First-principles data

Within rev-vdW-DF2, an ordered monolayer of the amine C10H6F17N (R-NH2 → RNH2*, R = 1H,1H,2H,2H-perfluorodecyl) on adsorbate-free Pd(111) surface (1-molecule cell, 3.05 molecules/nm²) (remark: this kind of calculation missed its lab check; r2SCAN+rVV10's magnetism here may be an artefact; such changes were mostly too negative) is found to have a change in work function on coating of -1.00 eV.

the aqueous oxidation of the Ge-Si bond of GeH2(OH)-SiH3 (a cluster model of SiGe) by H2O2 with NH3 (3 further explicit waters, etchant at 1 mol/L, its parts already together, multistep oxidation) was studied in r²SCAN-D4/SMD//B3LYP-D4 (remark: this method missed its lab check), where its Gibbs energy of the reactant complex relative to the separated reactants (25 °C) equals 18.7 kJ/mol, its Gibbs energy of the first transition state relative to the separated reactants (Si-O forms, 25 °C) equals 44.7 kJ/mol, its Gibbs energy of the intermediate relative to the separated reactants (with the bond whole, 25 °C) equals 34.8 kJ/mol, its Gibbs energy of the second transition state relative to the separated reactants (Ge-O forms, Ge-Si breaks, O-O breaks and 2 H transfers, 25 °C) equals 30.8 kJ/mol and its Gibbs energy of the product complex relative to the separated reactants (25 °C) equals -426.9 kJ/mol.

Within r²SCAN+rVV10, the reaction 1/2 H2(g) → H(surface) on Ag(111) slab, initially bare, with H surface coverage of 27.8 atoms per square nanometre (periodic surface cell, 0.86 nm² in area) (remark: this method missed its lab check; a rebuilt layer, which a real surface needn't reach) is found to have a mean reaction energy (from zero up to this coverage) of 0.33 eV and a mean reaction energy (from 20.9 per nm² up to this coverage) of 0.48 eV.

An ordered monolayer of the thiol C11H22S (R-SH → RS* + H*, R = undec-10-enyl, H* on a surface anion) on bare rutile TiO$_{2}$(110) (2-molecule cell, 5.23 molecules/nm²) was studied in r²SCAN+rVV10 on rev-vdW-DF2 geometries (remark: not checked against measurements; sensitive to the slab's thickness; not every molecule is bonded to the surface; protons moved, so the layer isn't quite the equation's product), where its reaction energy per molecule (from the uncoated surface and the gas, negative if favourable) equals -1.49 eV.

As on O's site in monoclinic ZrO2 (space group P21/c) (on the O site with 3 Zr neighbours at a mean 2.09 Å, net spin 0 μB at charge +5 and 1 μB at charge +4, in a metastable form at charge +4) was studied in HISS (remark: it has rearranged away from the named sites; one charge is never the lowest (negative U); such values missed their lab check), where its emission width at 0 K (electron capture at charge +5) equals 0.49 eV.

SiHI$_{2}$ on the Si-terminated (111) facet of TiSi$_{2}$ (C54 structure) after preadsorption of 10.3 CH$_{3}$ per nm² (slab area 1.36 × 10⁻¹⁴ cm² per cell) was studied in rev-vdW-DF2 (remark: the surface itself rearranges; includes a transfer of charge that depends on the cell, and is probably overstated; the layer has a lower arrangement that the search missed; may include a further rebuilding of the surface), where its net Bader charge on the adsorbate equals -0.53 e, its work function change on adsorption equals 1.52 eV and its highest harmonic wavenumber of the adsorbate equals 1991 cm-1.

Mg on Hf's site next to a vacancy of O in HfO2 (space group Pca21) (charge -1, spin 1/2, on the O site with 3 Hf at a mean 2.10 Å, about C1 symmetry, nucleus: O with 4 Hf at 2.06 to 2.25 Å, 5.46 Å from the atom with the most spin) was studied in r²SCAN on HSE06 geometries (remark: the electron may be partly the host's own), where its quadrupole coupling eQVzz/h of ¹⁷O equals -1.18 MHz and its net spin on the atom (in its Voronoi cell) equals 0.012 electrons.

The ligand transfer F* + Ga(NMe2)3 → NMe2* + GaF(NMe2)2, which hands NMe2 to a top Zr atom (originally bonded to 6 F) on β-phase ZrF$_{4}$(-111) (periodic surface cell, 1.80 nm² in area) was studied in rev-vdW-DF2//r²SCAN+rVV10 (remark: not checked against measurements), where its adsorption energy before reaction (negative if bound) equals -1.25 eV, its reaction energy (from the separated reactants to the separated products) equals 0.10 eV, its reaction energy (from the separated reactants to the adsorbed products, before desorption) equals -0.68 eV and its desorption energy of the gaseous product equals 0.78 eV.

Within r²SCAN+rVV10, the reaction OH* + phenol → OPh* + H2O (surface group's replacement) on hydroxylated rutile SnO2(110), with 4.7 terminal OH and 4.7 bridging OH per nm² (1.29 nm² cell) (remark: not checked against measurements; sensitive to the slab's thickness) is found to have an activation barrier (from the adsorbed state) of 1.23 eV, a transition-state energy (relative to the separated reactants) of 0.35 eV, a reverse barrier (from the adsorbed products) of 1.05 eV and an overall barrier (largest rise from any state to a later one, desorption included) of 1.23 eV.

The reaction 1/2 H2(g) → H(surface) on clean Si$_{0.5}$Ge$_{0.5}$(100)-p(2×2) with asymmetric dimers after uptake of 3.3 H/nm² (periodic surface cell, 1.23 nm² in area) was studied in RPBE//r²SCAN+rVV10 (remark: r2SCAN+rVV10 missed its lab check on metals; one random arrangement of the alloy), where its mean reaction energy (from zero up to this coverage) equals -0.58 eV and its mean reaction energy (from 1.6 per nm² up to this coverage) equals -0.61 eV.

the oxidation of the Ge–Se bond in the GeSe cluster model GeH$_{2}$(OH)-SeGeH$_{3}$ by H$_{2}$O$_{2}$ in aqueous solution (3 extra explicit H2O, [etchant] = 1 M, multistep oxidation, not the lowest path found) was studied in LC-ωPBE-D3(BJ)/SMD//B3LYP-D4 (remark: this method missed its lab check), where its Gibbs energy barrier at 25 °C (largest rise from the reactants or any minimum reached first) equals 175.0 kJ/mol.

C_Si near the interface of SiO$_{2}$ on polar 4H-SiC faces, structure model 3 (3-C, 1-O bonded site 0.8 Å into 4H-SiC from interface 1, Si face (0001) against SiO$_{2}$) was studied in HSE06 hybrid DFT (remark: one site in one model), where its net spin moment (charge state +1) equals 1 μB, its length of the C atom's shortest bond, to O (charge state +1) equals 1.335 Å, its intrinsic atomic orbital (IAO) charge of the C atom (charge state +1) equals 0.39 e and its largest Hirshfeld spin of one atom, on C (charge state +1) equals 0.57 μB.

Within r2SCAN meta-GGA, S substituting for Mo at the coincidence interface of tetragonal MoSi2(110) with Ru(0001) (one solute atom per 1.24 nm², matched at 7:19 surface cells, rotated by 4.2°, Ru strained by 1.6% and 1.3%) (remark: not checked against measurements; an idealized interface, with no sites tried inside the Ru; the conductor would break within itself first) is found to have a free-surface segregation energy from a substitutional site in bulk MoSi2 (negative if bound) (solute on the MoSi2 fracture surface) of -6.60 eV.

Within LAK with a full core hole on r²SCAN geometries, an O atom (of a hydroxyl; neighbours Ga at 2.05 Å (which has 6 O), In at 2.26 Å (5 O), In at 2.54 Å (5 O); H at 0.984 Å; 0.98 Å from the defect) at interstitial H (charge +1; as a hydroxyl; nearest metals Ga at 2.4 Å, In at 2.6 Å, Zn at 2.6 Å, Ga at 2.8 Å and In at 3.1 Å) in amorphous 3:2:1 indium-gallium-zinc oxide (remark: such values missed their lab check; a learned potential made the glass) is found to have a shift of the onset of the O K-edge absorption (relative to the same atom without the defect) of 1.85 eV and a shift of the centroid of the O K-edge absorption (relative to the same atom without the defect) of 0.79 eV.

The reaction Si-C + HBr → Si-Br + H-C of one molecule with one Si-C bond in organosilicate glass (SiCOH) with CH2 as a quarter of its bridges (modelled as Si32C16O48H32) (at one 1.87 Å bond picked for a low product, with the attacked Si bonded to 2 O and 2 C, and the leaving C to 2 H and 2 Si at angles of 103°, 114° and 116° to the bond) was studied in r²SCAN+rVV10 (remark: this method missed its lab check on reaction energies; the glass is a bond-switching model), where its free energy of reaction (each gas at 1 bar, 25 °C) equals -0.54 eV, its free energy of reaction (each gas at 1 bar, 400 °C) equals 0.02 eV and its free energy of reaction (each gas at 1 bar, 900 °C) equals 0.73 eV.

B/Y co-substituted wurtzite AlN with cation-site fractions of 4.17% B and 4.17% Y (zero stress, one Al$_{44}$B$_{2}$Y$_{2}$N$_{48}$ SQS supercell, best unconstrained minimum-energy path found for switching 48 f.u.) was studied in r2SCAN meta-GGA (remark: not checked against measurements), where its switching barrier equals 71.3 meV per formula unit.